First-principles data

| formula | space group | system | theory | remark | result |
|---|---|---|---|---|---|
| AlSiGeNbO8 | I-4m2 | - | HSE06+D3(BJ) | - | theoretical lowest direct band-gap energy E_dir 5.525 eV |
| Sn2GeSi5 | P3m1 | - | DFT-PBE | doubtful: it includes the strain energy of another functional's geometry | ΔH_f 0.14 eV per atom |
| Sc₆NiTe₂ (scandium nickel telluride) | No. 189 | - | DFT (LDA) | - | mean atomic volume 20.2 Å³ per atom |
| CoNiCu₂ intermetallic | No. 156 | ε_biax = -1% in the (0001) plane | DFT-PBE | - | unit-cell edge length a 2.490 Å; unit-cell parameter c 8.397 Å; calculated density 9.014 g cm⁻³; ⟨d_NN⟩ 2.474 Å; shortest Ni–neighbor distance in the first coordination shell 2.458 Å; d_max from Ni to its first coordination shell 2.559 Å |